Computed values

When the gas-phase reaction Mo(PF3)6 → Mo(PF3)5 + PF3 is calculated with a collision-limit estimate on PBE0-D3(BJ) (remark: not checked against measurements), the log10 of an upper bound on the high-pressure rate constant in s⁻¹ (200 °C) is -0.2, the log10 of an upper bound on the high-pressure rate constant in s⁻¹ (300 °C) is 3.5 and the log10 of an upper bound on the high-pressure rate constant in s⁻¹ (400 °C) is 6.0.
We ran PBE0-D3(BJ)//ωB97X-D3(BJ) on the gas-phase dissociation SiBr(OMe)3 → Si(OMe)3 + Br (remark: not checked against measurements) and found that its bond dissociation energy at 0 K is 4.34 eV.
When a Ga atom (bonded to 4 O at 1.80 to 1.90 Å) in amorphous InGaZnO4 (a-InGaZnO4) (sample 8, generated by quenching, no defect introduced) is calculated with LAK on r²SCAN geometries (remark: such values missed their lab check; a learned potential made the glass), the quadrupole coupling C_Q of ⁷¹Ga is 22.6 MHz.
We ran r²SCAN with HSE06 band edges on barium replacing titanium in rutile (TiO2) (chemical potentials referenced to the elemental phases) (remark: not converged with the cell's size; not checked against measurements) and found that its formation energy with Fermi level in mid gap is 7.03 eV and its most stable charge with Fermi level in mid gap is -2 e.
When interstitial H next to interstitial H in 2H-WSe2 (P63/mmc) (2H polytype, at the measured lattice, charge 0, Ci but nearly C2h symmetry, local vibrational mode: the 2nd highest of 5, mainly a rattling of the whole H2 molecule) is calculated with DFT-r2SCAN, the share of the mode's kinetic energy (on one of the defect's two H) is 0.49, the share of the mode's kinetic energy (on the other of the defect's two H) is 0.49 and the angle of the motion from the c axis (for the other of the defect's two H) is 3 degrees.
We ran rev-vdW-DF2//r²SCAN+rVV10 on an inhibitor layer of imidazole (bound by imidazole + OH* → C3H3N2* + H2O) on amorphous HfO2 with 6.7 OH/nm² (1.19 nm² surface unit cell) (remark: r2SCAN+rVV10 missed its lab check on layers' densities and losses; one patch of a glass that a learned potential made; the full layer is unfavourable at 200 °C and 100 Pa) and found that its reaction energy per added molecule (from 2.5 to 3.3 per nm²) is 0.52 eV and its reaction energy per added molecule (from 3.3 to 4.2 per nm²) is 0.82 eV.
We ran rev-vdW-DF2//r²SCAN+rVV10 on the reaction Zr* + 4 F* + Zn(C2H5)2(g) → Zr vacancy + ZrF3(C2H5)(g) + ZnF(C2H5)(g) at a top Zr atom (originally bonded to 6 F) on β-ZrF4(100) (1.54 nm² cell) (remark: r2SCAN+rVV10 missed its lab check on which materials etch) and found that its overall reaction energy per atom removed is 3.68 eV.
When Bi(NH3)2(OH)(H2O)3²⁺ (aq) (roughly octahedral, singlet) is calculated with ωB97M-V/SMD//B3LYP-D4 with no outer waters, the intrinsic atomic orbital charge on Bi is 1.72 e, the mean intrinsic atomic orbital charge per ammonia ligand is 0.28 e, the mean intrinsic atomic orbital charge per water ligand is 0.09 e, the intrinsic atomic orbital charge on the hydroxide ligand is -0.57 e and the intrinsic atomic orbital charge on the most positive H is 0.428 e.